DFT results

Crystal & Space group & Case & Theory & Remark & Result \\
\hline
Ga1 Mg2 Na1 Te4 & I4̄2m & - & r2SCAN+rVV10 & - & mass density 4.03 g/cc; energy of cohesion 3.05 eV per atom \\
As4 La1 Rh6 & P6̄m2 & - & r2SCAN meta-GGA & - & net magnetization 0.00 μB per atom \\
La4 Pd2 Te8 Th1 & I4̄ & - & a fit to the RPA's screening (on r2SCAN's bands) & - & inverse screening length 1.25 Å⁻¹ \\
PdPt3Pb4 & P-62m & - & r2SCAN meta-GGA & - & mass density 13.68 g/cc; energy relative to competing phases 192 meV per atom; energy of cohesion 4.16 eV per atom; electronic density of states at the Fermi level N(E_F) 0.73 per eV per atom \\
(100)-oriented Al2 Ga4 O9 surface & C2/m & - & the study of adsorption in HSE06+D4 (starting from r2SCAN's structures) & at this coverage & hydrogen adsorption energy E_ads at the HSE06-D4 level 1.71 eV \\
Ir3 Pd13 Sb16 & P2/m & - & r2SCAN meta-GGA & - & shear modulus μ 34 GPa; modulus of elasticity 94 GPa \\
InGa2O3N & R3m & - & HSE06 hybrid DFT & - & mean atomic volume 11.5 Å^3/atom \\
B16 Ca1 Y7 & P6/mmm & dilute Ca impurity & r2SCAN meta-GGA & - & impurity solution enthalpy 1.34 eV; dopant ΔH_sol at saturation 1.34 eV; ΔV per solute atom 0.2 Å3; binding energy E_bind between a dopant atom and a vacancy 0.20 eV \\
LaIn2 & Imma & (112) surface & r2SCAN meta-GGA & - & work function 3.62 eV \\
B4 Fe6 Y1 Zr1 & Pmmm & - & r2SCAN meta-GGA & - & maximum on-site magnetic moment 1.99 μB; magnetisation μ_0M 0.81 T; spin polarization ratio at the Fermi energy (absolute value) 45 %; energetic preference for ferromagnetism over the lowest-lying alternative ordering 6 meV per magnetic atom \\
Pb2InTe2Br & P21/m & (10-4) surface & r2SCAN+rVV10 & perhaps lowered by a distortion & E_surf 0.30 J m-2 \\
Zn5Ga16Sn3As24 & P2 & (012) surface & r2SCAN meta-GGA & - & E_surf 0.80 J m-2 \\
CsGaS₂-mC16 & - & - & QSGW with the vertex & - & quasiparticle band gap from QSGW including vertex corrections 5.43 eV; vertex-corrected QSGW direct band gap 5.43 eV \\
Ni6 Pt1 Sb1 & Fm3̄m & - & r2SCAN meta-GGA & - & mass density 11.28 g/cc; energy relative to competing phases 48 meV per atom \\
(011)-oriented Cs1 H2 Rb1 S1 Se1 surface & Pm & - & r2SCAN+rVV10 & - & E_surf 0.14 J m-2 \\
Co5 Eu1 & P6/mmm & - & r2SCAN meta-GGA & - & ΔE_f 0.04 eV per atom \\